[LDA] hexagonal IrAl3 (P6_3/mmc): net spin moment = 0.00 μ_B/atom
[r2SCAN] monoclinic TiW3P4 (Pm): atomic volume = 14.8 A^3/atom
[Boltzmann equation in r2SCAN, with Al's mass set to 69.7] tetragonal ZnAl2Te4 (I-4), temperature: 300, grain: 20, mass of: Al, mass: 69.7: orientationally averaged lattice thermal conductivity κ_lat with boundary scattering in 20 nm grains and the mass of one element changed (r²SCAN-BTE, T = 300 K) = 1.45 W/(m·K)
[HSE06 with spin-orbit coupling] monoclinic Sb2AsS2 (C2/m): calculated bandgap = 0.59 eV